Compound	Space group	System	Theory	Remark	Result
Cu2Sb-type MnAlGe	-	Cr(Mn), on 1 of 8 sublattice sites	PBEsol+DMFT	-	maximum long-time d-shell magnetic moment in the paramagnetic phase 2.182 μB; largest instantaneous d-shell magnetic moment 2.716 μB
Mo2Ru3Co2	P3m1	Ti substituting for Mo (site 1 of 4), 25% Ti	PBEsol+DMFT	-	maximum long-time d-shell magnetic moment in the paramagnetic phase 0.773 μB; largest instantaneous d-shell magnetic moment 1.762 μB
barium lanthanum manganese sulfide BaLaMn2S5	P4/mmm	I(S) (site 2 of 2), on 1 of 20 sublattice sites	PBEsol+DMFT	not the ground state	maximum long-time d-shell magnetic moment in the paramagnetic phase 4.151 μB; largest instantaneous d-shell magnetic moment 4.238 μB
iron rhodium sulfide FeRhS4	P2_1/c	(010) face, film thickness 5.5 Å	PBEsol+DMFT	-	maximum long-time d-shell magnetic moment in the paramagnetic phase 0.477 μB; largest instantaneous d-shell magnetic moment 1.622 μB; quasiparticle mass renormalisation 1.509